Calculated properties

formula; symmetry; method; result; measured
Cu1 La2 O6 Sc1; P21/c, monoclinic; r2SCAN+U; "calculated density 6.41 g/cm³; decomposition energy ΔE_d (compound minus competing phases) 48 meV/atom"; -
F3 Mg2 Nb1 O2; Pnma, orthorhombic; r2SCAN meta-GGA; "calculated density 4.32 g/cm³; decomposition energy ΔE_d (compound minus competing phases) 83 meV/atom; E_coh per atom 5.55 eV per atom"; -
Cu2 Li1 S4 V1; P-42m, tetragonal; r2SCAN meta-GGA; "calculated density 3.05 g/cm³; decomposition energy ΔE_d (compound minus competing phases) -5 meV/atom; E_coh per atom 4.14 eV per atom"; -
Be1 Mg1 S4 Zn2; I-42m, tetragonal; r2SCAN+rVV10; "calculated density 3.25 g/cm³; decomposition energy ΔE_d (compound minus competing phases) 36 meV/atom; E_coh per atom 3.86 eV per atom"; -
As6 Be1 Zn8; P21, monoclinic; r2SCAN meta-GGA; "calculated density 5.80 g/cm³; decomposition energy ΔE_d (compound minus competing phases) 24 meV/atom; E_coh per atom 2.38 eV per atom"; -
PdGa; Pnma; r2SCAN meta-GGA; "calculated density 9.35 g/cm³; E_coh per atom 4.03 eV per atom; density of states at the Fermi level 0.388 per eV per atom"; -
La3 Ni2 O9 Ta1; P21/c, monoclinic; r2SCAN+U; "calculated density 7.54 g/cm³; decomposition energy ΔE_d (compound minus competing phases) 4 meV/atom"; -
Ag1 Au1 Hg1; Ama2, orthorhombic; r2SCAN+rVV10; "calculated density 15.28 g/cm³; decomposition energy ΔE_d (compound minus competing phases) 42 meV/atom; E_coh per atom 2.59 eV per atom; density of states at the Fermi level 0.28 per eV per atom"; -
Ag2CdGeS4; I-42m; r2SCAN meta-GGA; "calculated density 4.77 g/cm³; decomposition energy ΔE_d (compound minus competing phases) 15 meV/atom; E_coh per atom 3.25 eV per atom"; Ag2CdGeS4 (orthorhombic, Pmn2_1, Pmn21): density 4.8334 g/cm³ (X-ray density)
Ge2 Pd5 Sn1; I4/mcm, tetragonal; r2SCAN meta-GGA; "calculated density 10.47 g/cm³; decomposition energy ΔE_d (compound minus competing phases) 95 meV/atom; E_coh per atom 4.36 eV per atom; density of states at the Fermi level 0.27 per eV per atom"; -
Cu3GeTa2NbO11; C2/c; r2SCAN+U; "calculated density 7.29 g/cm³; decomposition energy ΔE_d (compound minus competing phases) 45 meV/atom"; -
Tl2GaAlTe4; I-42m; r2SCAN+rVV10; "calculated density 6.85 g/cm³; decomposition energy ΔE_d (compound minus competing phases) 1 meV/atom; E_coh per atom 3.18 eV per atom"; -
Co1 Sc1 Te1; F-43m, cubic; r2SCAN+rVV10; "calculated density 7.12 g/cm³; decomposition energy ΔE_d (compound minus competing phases) 141 meV/atom; E_coh per atom 4.67 eV per atom"; -
Pt1 Te6; R-3, rhombohedral; r2SCAN+rVV10; "calculated density 8.10 g/cm³; decomposition energy ΔE_d (compound minus competing phases) 58 meV/atom; E_coh per atom 3.15 eV per atom; density of states at the Fermi level 0.47 per eV per atom"; -
Cu2 Ge5 P8 Zn1; P1, triclinic; r2SCAN+rVV10; "calculated density 4.36 g/cm³; E_coh per atom 3.84 eV per atom"; -
Ga1 In4 Ru20 Sc15; I4/m, tetragonal; r2SCAN meta-GGA; "calculated density 8.30 g/cm³; decomposition energy ΔE_d (compound minus competing phases) 17 meV/atom; E_coh per atom 5.45 eV per atom; density of states at the Fermi level 0.84 per eV per atom"; -